DFT results

Compound, System, Method, Remark, Result
wurtzite Al0.67Sc0.33N(0001) film sandwiched between Ti-terminated TiN(111) electrodes under short-circuit conditions, "8 cation planes thick, ordered alloy with zigzag chains of the rarer cation, rock-salt TiN strained to fit the film, abrupt single-domain model, with Mo in place of the metal of the electrode's first plane at its top interface", RPBE on r2SCAN+rVV10 geometries, not checked against measurements; the electrode is strained by up to 5.6%; an electrode reconstructed, ferroelectric modulation of the two-interface mean electron barrier (P↑ minus P↓) -0.09 eV; up-polarity energy with respect to down polarity -0.44 J/m2
short-circuited Pt(111)/wurtzite Al0.67Sc0.33N(0001)/Pt(111) capacitor, "8 cation planes thick, ordered alloy with zigzag chains of the rarer cation, fcc Pt strained to fit the film, abrupt single-domain model, with Sc in place of all the outermost cations at its top interface", r2SCAN+rVV10, not checked against measurements, ferroelectric modulation of the two-interface mean electron barrier (P↑ minus P↓) 0.31 eV; up-polarity energy with respect to down polarity -0.78 J/m2; first-order estimate of the voltage applied to the top electrode for equal stability of both polarities 0.35 V
shorted capacitor of polar (Pca21) ZrO2 (001) on Ti-ended TiN(111) and under Mo(110), "8 cation planes thick, rock-salt TiN and bcc Mo strained to fit the film, abrupt single-domain model, polarization counted from cubic fluorite", RPBE on r2SCAN+rVV10 geometries, "not checked against measurements; a band edge is near the Fermi level in r2SCAN+rVV10, so carriers may spill into the film; electrons in the film probably pin an interface's barrier", ferroelectric modulation of the two-interface mean electron barrier (P↑ minus P↓) 0.37 eV
orthorhombic (Pca2_1) Hf0.5Zr0.5O2(001) ferroelectric capacitor with W(110) electrodes at zero bias, "8 cation planes thick, ordered alloy, bcc W strained to fit the film, abrupt single-domain model, polarization counted from cubic fluorite, with Ta in place of the metal of the electrode's first plane at its top interface", r2SCAN+rVV10, not checked against measurements, ferroelectric modulation of the two-interface mean electron barrier (P↑ minus P↓) -0.25 eV; up-polarity energy with respect to down polarity 0.62 J/m2; first-order estimate of the voltage applied to the top electrode for equal stability of both polarities -0.54 V